With HSE03, we obtain for the cubic CaF6Zr(001) surface (12.8 Å film) a computed bandgap energy of 8.56 eV. With OFR2, we obtain for In replacing Ge (site 2 of 3) in monoclinic Ge5Te6 in C2/m (1 in 15) (remark: doubtful: it includes the strain energy of another functional's geometry) a substitutional energy of -0.74 eV. Calculations on the monoclinic C4HfW3(010) surface in C2/m (4.7 Å film) with HSEsol+SOC yield a DOS within ~0.2 eV of E_F of 0.473 states/eV per atom. With vdW-DF3-opt2, we obtain for orthorhombic OSSi in I212121 a bulk modulus B_0 of 35 GPa. With HSE06 hybrid DFT, we obtain for Br replacing O (next to 2 Sc and 1 Ta) in wolframite-type O4ScTa in P2/c (1 in 16) (remark: doubtful: differences from other cells or methods may come from unequal k-meshes, smearings or other settings) a maximum local spin moment of 0.316 μ_B. With r2SCAN+SOC, we obtain for a 2D form of CdCl2-type Cl2Co (3 layers) an ionisation energy of 6.90 eV. With DFT (PBEsol), we obtain for the tetragonal CuNi8(110) surface in I4/mmm (20.8 Å film) a surface energy γ of 2.68 J/m2. Calculations on the hexagonal OSrTeZn(11-20) surface in P63mc (6.2 Å film) with HISS yield an electron affinity of 1.99 eV. Calculations on Y replacing La in hexagonal InLaNi2 in P63/mmc (1 in 8) with DFT (PBEsol) yield a substitutional energy of -0.10 eV. With PET-OMat-S (machine-learned potential), we obtain for orthorhombic ClI3Na2Sn in Amm2 a Hill shear modulus of 6.51 GPa, a Young's modulus (Voigt–Reuss–Hill average) of 16.33 GPa, a largest normal-mode wavenumber at the simulation cell's Brillouin-zone center of 153.7 cm⁻¹, an enthalpy of mixing ΔH_mix from the Cmmm end members Na2SnI4 and Na2SnCl4 of 11.21 meV atom⁻¹, a polycrystalline Poisson's ratio ν (Hill average) of 0.253 and a longitudinal acoustic velocity (polycrystalline average) of 2.314 km/s. Calculations on C replacing O (site 1 of 2) in orthorhombic O3SrZr in Pnma (1 in 24) with DFT (PBEsol) (remark: doubtful) yield a computed largest E_g near the Fermi energy of 1.276 eV. With HSE06 hybrid DFT, we obtain for the orthorhombic CMoN2Nb3(100) surface in Immm (8.7 Å film) a computed bandgap energy of 0.00 eV.